Calculated properties

r²SCAN predicts that thallium rhodium oxide (Tl3RhO6) [R-3] has an imaginary part of the dielectric constant due to interband transitions at 0.5 eV of 7.8, an imaginary part of the dielectric constant due to interband transitions at 0.75 eV of 4.5, an imaginary part of the dielectric constant due to interband transitions at 1 eV of 3.4, an imaginary part of the dielectric constant due to interband transitions at 1.25 eV of 3.3, an imaginary part of the dielectric constant due to interband transitions at 1.5 eV of 3.8 and an imaginary part of the dielectric constant due to interband transitions at 2 eV of 6.9.
r²SCAN predicts that the Ca-Cu-Zn compound Ca3Cu2Zn [P4/mmm] has an imaginary part of the dielectric constant due to interband transitions at 3 eV of 6.6 and an imaginary part of the dielectric constant due to interband transitions at 5 eV of 3.5.
r²SCAN predicts that the Zr-Ga-Al compound ZrGaAl [Pnma] has an imaginary part of the dielectric constant due to interband transitions at 3 eV of 18 and an imaginary part of the dielectric constant due to interband transitions at 5 eV of 13.
r²SCAN predicts that the Pd-Pt-Al compound Pd3Pt4Al2 [C2/m] has an imaginary part of the dielectric constant due to interband transitions at 3 eV of 13 and an imaginary part of the dielectric constant due to interband transitions at 5 eV of 5.1.
r²SCAN predicts that the Ca-Al-Sn compound Ca5Al2Sn5 [C2/m] has an imaginary part of the dielectric constant due to interband transitions at 3 eV of 15 and an imaginary part of the dielectric constant due to interband transitions at 5 eV of 5.5.
r²SCAN predicts that the La-Ir-In compound LaIr4In6 [I-42m] has an imaginary part of the dielectric constant due to interband transitions at 3 eV of 11 and an imaginary part of the dielectric constant due to interband transitions at 5 eV of 8.2.
r²SCAN predicts that SrMg3Rh [Pm-3m] has an imaginary part of the dielectric constant due to interband transitions at 0.5 eV of 14, an imaginary part of the dielectric constant due to interband transitions at 0.75 eV of 7.9, an imaginary part of the dielectric constant due to interband transitions at 1 eV of 4.1, an imaginary part of the dielectric constant due to interband transitions at 1.25 eV of 3.9, an imaginary part of the dielectric constant due to interband transitions at 1.5 eV of 9.7 and an imaginary part of the dielectric constant due to interband transitions at 2 eV of 12.
r²SCAN predicts that barium palladium germanide (BaPd5Ge2) [Immm] has an imaginary part of the dielectric constant due to interband transitions at 3 eV of 9.7 and an imaginary part of the dielectric constant due to interband transitions at 5 eV of 4.7.
r²SCAN gives ScNi2Sb2 [P4/nmm] an imaginary part of the dielectric constant due to interband transitions at 3 eV of 11 and an imaginary part of the dielectric constant due to interband transitions at 5 eV of 8.4.
r²SCAN gives Mg3Ni2Zn [Fd-3m] an imaginary part of the dielectric constant due to interband transitions at 0.5 eV of 83, an imaginary part of the dielectric constant due to interband transitions at 0.75 eV of 33, an imaginary part of the dielectric constant due to interband transitions at 1 eV of 28, an imaginary part of the dielectric constant due to interband transitions at 1.25 eV of 28, an imaginary part of the dielectric constant due to interband transitions at 1.5 eV of 27 and an imaginary part of the dielectric constant due to interband transitions at 2 eV of 19.
r²SCAN predicts that the Ti-Be compound Ti6Be23 [Fm-3m] has an imaginary part of the dielectric constant due to interband transitions at 3 eV of 14 and an imaginary part of the dielectric constant due to interband transitions at 5 eV of 7.1.
r²SCAN gives Y6CSe2S3 [C2/m] an imaginary part of the dielectric constant due to interband transitions at 0.5 eV of 59, an imaginary part of the dielectric constant due to interband transitions at 0.75 eV of 25, an imaginary part of the dielectric constant due to interband transitions at 1 eV of 18, an imaginary part of the dielectric constant due to interband transitions at 1.25 eV of 15, an imaginary part of the dielectric constant due to interband transitions at 1.5 eV of 6.8 and an imaginary part of the dielectric constant due to interband transitions at 2 eV of 3.1.
r²SCAN gives Pt5InAs [P4/mmm] an imaginary part of the dielectric constant due to interband transitions at 3 eV of 14 and an imaginary part of the dielectric constant due to interband transitions at 5 eV of 6.9.
r²SCAN predicts that magnesium cobalt silicide (Mg3Co3Si8) [F-43m] has an imaginary part of the dielectric constant due to interband transitions at 0.5 eV of 41, an imaginary part of the dielectric constant due to interband transitions at 0.75 eV of 10, an imaginary part of the dielectric constant due to interband transitions at 1 eV of 18, an imaginary part of the dielectric constant due to interband transitions at 1.25 eV of 27, an imaginary part of the dielectric constant due to interband transitions at 1.5 eV of 28 and an imaginary part of the dielectric constant due to interband transitions at 2 eV of 20.
r²SCAN gives the Pd-Cu-Au compound PdCuAu6 [P4/mmm] an imaginary part of the dielectric constant due to interband transitions at 3 eV of 8.7 and an imaginary part of the dielectric constant due to interband transitions at 5 eV of 4.8.
r²SCAN predicts that the La-Y-Au compound LaY5Au6 [Cmmm] has an imaginary part of the dielectric constant due to interband transitions at 0.5 eV of 65, an imaginary part of the dielectric constant due to interband transitions at 0.75 eV of 47, an imaginary part of the dielectric constant due to interband transitions at 1 eV of 32, an imaginary part of the dielectric constant due to interband transitions at 1.25 eV of 15, an imaginary part of the dielectric constant due to interband transitions at 1.5 eV of 8.0 and an imaginary part of the dielectric constant due to interband transitions at 2 eV of 8.1.